Calculated properties

Formula & Symmetry & System & Functional & Computed band gap [eV] & expt. \\
\hline
BiSbSeTe2 & R3m & free-standing 2D crystal, number of layers: 1 & HSE06@PBE & 1.13 & - \\
(010)-oriented YCN surface & C2/m & 7.4 Å thick film & HSE & 1.04 & - \\
MgZnO2 & C2/m & (010) surface, 6.0 Å film & HSE & 2.57 & Mg0.5Zn0.5O (alloy): band gap 4.5 eV (film) \\
(0001)-oriented hcp Ru surface & P6_3/mmc & 4.3 Å thick film & GGA-PBEsol & 0.00 & bulk Ru (hexagonal, P63/mmc): band gap 0 eV (a metal, no gap) \\
(110)-oriented zinc-blende MgSe surface & - & 10.5 Å thick film & HSE06@PBE & 3.64 & bulk MgSe (zinc blende, F-43m): band gap 4.05 eV (300 K) \\
(11-20)-oriented Sn2SiGe3 surface & P3m1 & 6.3 Å thick hydrogen-passivated film & GGA-PBEsol & 1.16 & - \\
NbLi3Te2S2 & Cmm2 & - & TPSS & 1.88 & - \\
Zn2SSe & P3m1 & - & HSE06@PBE & 2.79 & - \\